Simulation summary

[PBEsol ΔSCF on r2SCAN+rVV10 geometries] gaseous benzenethiol (PhSH), C atom (bonded to H and 2 C; C-C 1.39 Å; the higher in binding energy of 2 such; one of 2 alike), isolated molecule: C 1s binding energy (referenced to the vacuum level, calibrated to one measured line) = 290.42 eV, ΔBE(C 1s) vs. gas-phase CH₄ (reference C bonded to 4 H) = -0.42 eV
[PBEsol ΔSCF on r2SCAN+rVV10 geometries] bare (110)-oriented molybdenum surface, C atom (in CH3; bonded to 3 H, and to 3 Mo of the surface) of the adsorbed product of the step Pt(MeCp)Me3 → Pt(MeCp)Me2* + Me*, surface coverage 0.89 nm⁻² (remark: its lab check passed, but had no case like this; the product may have lower forms): EB(C 1s) (EF = 0, calibrated to one experimental line) = 284.22 eV
[PBEsol ΔSCF on r2SCAN+rVV10 geometries] amorphous SiO2 with 4.1 OH per nm², C atom (in a molecule with no bond to the surface; bonded to 3 H and C) of intact adsorbed EtI, coverage 0.69 per nm² (remark: its lab check passed, but had no case like this; one small patch, and a learned potential made the glass; the surface is metastable, as it has a lower form): C 1s XPS binding energy referred to the vacuum level of the surface before adsorption and calibrated to a single measured peak = 290.17 eV
[PBEsol ΔSCF on r2SCAN+rVV10 geometries] bare (0001)-oriented ruthenium surface, C atom (in CH2O; bonded to 2 H and O, and to Ru of the surface) of the adsorbed product of the step OMe* → H2C=O* + H* (earlier: OMe is adsorbed alone), surface coverage 0.99 nm⁻² (remark: the product may have lower forms): EB(C 1s) (EF = 0, calibrated to one experimental line) = 284.40 eV
[PBEsol ΔSCF on r2SCAN+rVV10 geometries] hydroxylated wurtzite ZnO(0001), with 5.6 bridging OH per nm², C atom (in C4H10Ga; bonded to 3 H and C; one of 2 alike) of the adsorbed product of the step O-H* + GaEt3 → O-GaEt2* + C2H6, coverage 0.92 per nm² (remark: its lab check passed, but had no case like this; the slab has an unscreened polarization field; the slab's own field lowers the top's lines by roughly 0.2 eV against the substrate's; the product may have lower forms): C 1s XPS binding energy referred to the vacuum level of the surface before adsorption and calibrated to a single measured peak = 288.00 eV
[PBEsol ΔSCF on r2SCAN+rVV10 geometries] bare Si(100) in the p(2×2) buckled-dimer reconstruction, C atom (in C2H5; bonded to 2 H and C, and to Si of the surface) of reacted AlEt3 (split into C4H10Al (on Si) and C2H5 (on Si)), surface coverage 0.85 nm⁻² (remark: its lab check passed, but had no case like this; other products may be lower): C 1s XPS binding energy referred to the vacuum level of the surface before adsorption and calibrated to a single measured peak = 288.99 eV
[RPBE ΔSCF on r2SCAN+rVV10 geometries] bare TiN (100) substrate, C atom (bonded to H, 2 C and Ru; one of 4 alike) of intact adsorbed tricarbonyl(1,3-cyclohexadiene)ruthenium, surface coverage 0.86 nm⁻² (remark: its lab check passed, but had no case like this; the hole is probably overscreened in this small cell; a charge-transfer final state, so the main line may lie higher): EB(C 1s) (EF = 0, calibrated to one experimental line) = 284.70 eV
[r2SCAN ΔSCF on r2SCAN+rVV10 geometries] hydroxylated monoclinic ZrO2(-111), with 4.5 bridging OH per nm², C atom (in C2F3O2; bonded to 3 F and C) of the adsorbed product of the step OH* + CF3COOH → O2CCF3* + H2O, coverage 0.75 per nm² (remark: its lab check passed, but had no case like this; the product may have lower forms): C 1s XPS binding energy referred to the vacuum level of the surface before adsorption and calibrated to a single measured peak = 297.31 eV
[r2SCAN ΔSCF on r2SCAN+rVV10 geometries] gaseous pentakis(dimethylamido)niobium (Nb(NMe2)5), C atom (bonded to 3 H and N; one of 10 alike), isolated molecule (remark: its lab check passed, but lacked some of these elements): C 1s binding energy (referenced to the vacuum level, calibrated to one measured line) = 290.57 eV, ΔBE(C 1s) vs. gas-phase CH₄ (reference C bonded to 4 H) = -0.27 eV, initial-state part of BE(C 1s) − BE(1s of C bonded to 4 H in CH₄ gas) = 0.84 eV, screening contribution to the C 1s binding energy shift with respect to C bound to 4 H atoms in gaseous CH₄ = -1.11 eV
[PBEsol ΔSCF on r2SCAN+rVV10 geometries] bare RuAl (110) substrate, C atom (in C2CoNO3; bonded to O and Co, and to 2 Ru and Al of the surface) of reacted Co(CO)3(NO) (split into C2CoNO3 (on Al and Ru) and CO (on Ru)), surface coverage 1.00 nm⁻² (remark: its lab check passed, but had no case like this; other products may be lower): EB(C 1s) (EF = 0, calibrated to one experimental line) = 285.48 eV
[r2SCAN ΔSCF on r2SCAN+rVV10 geometries] hydroxylated m-HfO₂(-111) slab with 2.3 singly coordinated and 2.3 bridge-bonded OH groups per nm² of surface, C atom (in C10H24MoN3; bonded to N and 3 C; C-N 1.44 Å, C-C 1.53 to 1.54 Å) of the adsorbed product of the step O-H* + Mo(NtBu)2(NMe2)2 → O-Mo(NtBu)2(NMe2)* + HNMe2, surface coverage 0.76 nm⁻² (remark: its lab check passed, but had no case like this; the product may have lower forms): C 1s XPS binding energy referred to the vacuum level of the surface before adsorption and calibrated to a single measured peak = 291.34 eV
[RPBE ΔSCF on r2SCAN+rVV10 geometries] uncovered (111) face of CoSi₂ with a terminal silicon–cobalt–silicon trilayer, C atom (bonded to 3 H and N) of intact adsorbed MeNH2, surface coverage 0.91 nm⁻² (remark: its lab check passed, but had no case like this): EB(C 1s) (EF = 0, calibrated to one experimental line) = 286.23 eV
[HSE06 ΔSCF on r2SCAN+rVV10 geometries] β-Si3N4(0001) with 6.0 NH2 and 6.0 NH per nm², C atom (in C4H12NSi; bonded to N and 3 C) of the adsorbed product of the step N-H* + SiH2(NHtBu)2 → N-SiH2(NHtBu)* + tBuNH2, coverage 0.67 per nm² (remark: its lab check passed, but had no case like this; the product may have lower forms): C 1s XPS binding energy referred to the vacuum level of the surface before adsorption and calibrated to a single measured peak = 290.57 eV
[r2SCAN ΔSCF on r2SCAN+rVV10 geometries] hydroxylated α-Al₂O₃(0001) surface with 15.3 bridging OH groups per nm², C atom (in C6H16HfN2; bonded to 3 H and C; one of 2 alike) of the adsorbed product of the step O-H* + O-Hf(NEtMe)3* → (O)2Hf(NEtMe)2* + HNEtMe (earlier: Hf(NEtMe)4 binds at O-H and loses NEtMe as HNEtMe), surface coverage 0.73 nm⁻² (remark: its lab check passed, but had no case like this; the product may have lower forms): C 1s XPS binding energy referred to the vacuum level of the surface before adsorption and calibrated to a single measured peak = 288.90 eV
[PBEsol ΔSCF on r2SCAN+rVV10 geometries] p(2×2)-O/Ir(111) (0.25 ML, fcc hollow), C atom (bonded to 3 H and Si; C-Si 1.91 Å) of intact adsorbed SiMe3(NHSiMe3), surface coverage 0.98 nm⁻² (remark: its lab check passed, but had no case like this): EB(C 1s) (EF = 0, calibrated to one experimental line) = 283.01 eV
[r2SCAN ΔSCF on r2SCAN+rVV10 geometries] bare (110)-oriented tungsten surface, C atom (bonded to H, N and C, and to W of the surface; one of 2 alike) of intact adsorbed imidazole, surface coverage 0.88 nm⁻² (remark: its lab check passed, but had no case like this): EB(C 1s) (EF = 0, calibrated to one experimental line) = 284.66 eV
[PBEsol ΔSCF on r2SCAN+rVV10 geometries] amorphous InGaZnO₄ surface at a coverage of 6.9 OH per nm², C atom (bonded to 2 O, and to O of the surface) of intact adsorbed CO2, surface coverage 0.86 nm⁻² (remark: its lab check passed, but had no case like this; one small patch, and a learned potential made the glass; the surface is metastable, as it has a lower form; at best metastable, as a reacted form is lower; a bond of the surface opens): C 1s XPS binding energy referred to the vacuum level of the surface before adsorption and calibrated to a single measured peak = 294.00 eV
[r2SCAN ΔSCF on r2SCAN+rVV10 geometries] bare (111)-oriented rhodium surface, C atom (in CH3; bonded to 3 H, and to 3 Rh of the surface; one of 2 alike) of reacted InMe3 (split into CH3In (on Rh) and 2 × CH3 (on Rh)), surface coverage 1.01 nm⁻² (remark: its lab check passed, but had no case like this; other products may be lower): EB(C 1s) (EF = 0, calibrated to one experimental line) = 284.09 eV
[r2SCAN ΔSCF on r2SCAN+rVV10 geometries] bare (111)-oriented copper surface, C atom (in CCl2; bonded to 2 Cl) of reacted CCl4 (split into CCl2 (on Cu) and 2 × Cl (on Cu)), surface coverage 1.14 nm⁻² (remark: its lab check passed, but had no case like this; other products may be lower): EB(C 1s) (EF = 0, calibrated to one experimental line) = 284.09 eV
[r2SCAN ΔSCF on r2SCAN+rVV10 geometries] gaseous diethylselenium (SeEt2), C atom (bonded to 2 H, C and Se; one of 2 alike), isolated molecule (remark: its lab check passed, but lacked some of these elements): C 1s binding energy (referenced to the vacuum level, calibrated to one measured line) = 290.85 eV, ΔBE(C 1s) vs. gas-phase CH₄ (reference C bonded to 4 H) = 0.01 eV, initial-state part of BE(C 1s) − BE(1s of C bonded to 4 H in CH₄ gas) = 1.29 eV, screening contribution to the C 1s binding energy shift with respect to C bound to 4 H atoms in gaseous CH₄ = -1.28 eV
[RPBE ΔSCF on r2SCAN+rVV10 geometries] bare NiSi(010), in the setting Pnma, whose b is the shortest axis, C atom (in C8H13Pt; bonded to 3 C and Pt) of reacted Pt(MeCp)Me3 (split into C8H13Pt (on Si) and CH3 (on Si)), coverage 0.89 per nm² (remark: its lab check passed, but had no case like this; the thin slab distorts; the surface is metastable, as it has a lower form; other products may be lower; a charge-transfer final state, so the main line may lie higher): EB(C 1s) (EF = 0, calibrated to one experimental line) = 285.07 eV
[HSE06 ΔSCF on r2SCAN+rVV10 geometries] gaseous triisobutylaluminium (Al(iBu)3), C atom (bonded to H and 3 C; one of 3 alike), free gas-phase molecule (remark: its lab check passed, but lacked some of these elements): C 1s binding energy (referenced to the vacuum level, calibrated to one measured line) = 290.40 eV, ΔBE(C 1s) vs. gas-phase CH₄ (reference C bonded to 4 H) = -0.44 eV
[PBEsol ΔSCF on r2SCAN+rVV10 geometries] bare C54-phase TiSi₂(001), C atom (bonded to O and Co, and to 2 Si and Ti of the surface) of intact adsorbed CoCp(CO)2, surface coverage 0.64 nm⁻² (remark: its lab check passed, but had no case like this; the thin slab distorts; the surface is metastable, as it has a lower form; at best metastable, as a reacted form is lower; a bond of the surface opens): EB(C 1s) (EF = 0, calibrated to one experimental line) = 284.49 eV